First-principles data

AlB2P3 (space group P-6m2)
functional: PBE+D3(BJ)
D_calc: 2.546 g/cm3
mean nearest-neighbor separation: 2.006 Å
unit-cell parameter a: 3.225 Å
mean bond length between the P site and its 3 nearest neighbours: 2.035 Å

PbSiN2 (space group P3m1), +1% biaxial strain in the (0001) plane, other dimensions held
functional: DFT (LDA)
hole conductivity effective mass (directional harmonic mean): 0.460 m_0

ordered Sc0.8In0.2N (space group R-3m), (0001) biaxial strain, ε = +1.6%
functional: DFT-PBEsol
unit-cell parameter a: 3.245 Å
c lattice constant: 38.49 Å
D_calc: 5.174 g/cm3
mean nearest-neighbor separation: 2.259 Å
shortest Sc nearest-neighbour distance: 2.237 Å
maximum distance from Sc to its first-shell neighbors: 2.269 Å

NaLaHf2O6 (space group I-42m)
functional: MACE-MPA-0 (machine-learned potential)
remark: without LO-TO splitting
highest phonon wavenumber at q = 0 (without LO–TO splitting): 781 cm⁻¹

Hf3Ni2Si3 (space group Cmcm), (100) biaxial strain, ε = +2.4%
functional: DFT-PBE
electronic density of states near the Fermi level (within about 0.4 eV): 0.489 states/eV per atom

BaPbHf2O6 (space group Pmm2)
functional: HSE06@PBE
calculated electronic band gap: 4.99 eV

ordered Sn0.5Ge0.5Pb6 (space group R3m)
functional: DFT-PBE
remark: doubtful: it includes the strain energy of another functional's geometry
formation enthalpy: 0.27 eV/atom

Mn3PtTe4 (space group C2/m), no spin
functional: r2SCAN+rVV10
remark: doubtful: it includes the strain energy of another functional's geometry
ΔE vs. FM start: 1441 meV per Mn atom

NaAg2PS4 (space group I-42m), -2.4% axial strain in the [001] direction
functional: DFT (LDA)
V/N: 20.7 Å^3/atom

ZrMnAuIn (space group P4mm), (110) biaxial strain, ε = +3%
functional: DFT-PBE
unit-cell parameter a: 3.478 Å
c lattice constant: 6.607 Å
D_calc: 9.525 g/cm3
mean nearest-neighbor separation: 2.865 Å
shortest In nearest-neighbour distance: 2.926 Å
maximum distance from In to its first-shell neighbors: 3.478 Å

Sn2CO6 (space group C222)
functional: DFT-r2SCAN
V/N: 16.4 Å^3/atom

rock-salt VO (space group Fm-3m), on the lattice of VN
functional: DFT-HSE06
net spin moment: 1.43 μB/atom

Pb2SiN4 (space group Pm)
functional: DFT (LDA)
mean bond length between the Pb site and its 4 nearest neighbours: 2.171 Å

ZnSiN2 (space group R3m)
functional: PET-MAD-S 1.6 (machine-learned potential)
elastic tensor component C44: 82.55 GPa

rock-salt AgBr, at 6 gigapascals
functional: LAK
calculated direct band gap: 3.784 eV
experiment: AgBr (phase not stated) at ambient pressure: smallest direct gap = 4.44 eV (4.2 K, exciton peak plus binding energy, optical absorption)

NiAs-type MoN (space group P63/mmc), +3% uniaxial strain along [1-100]
functional: DFT-PBE
unit-cell parameter a: 2.917 Å
c lattice constant: 5.643 Å
D_calc: 8.952 g/cm3
mean nearest-neighbor separation: 2.182 Å
shortest N nearest-neighbour distance: 2.182 Å
maximum distance from N to its first-shell neighbors: 2.191 Å
experiment: unstrained MoN (hexagonal): density = 9.18 g/cm³ (theoretical (full) density)